First-principles data

crystal, symmetry, case, theory, average distance from Ir to its 4 nearest neighbors [Å]
Nb2IrPtSi2 (niobium iridium platinum silicide), "Pmc21, No. 26", "superlattice, 1/1 stacking", DFT-r2SCAN, 2.415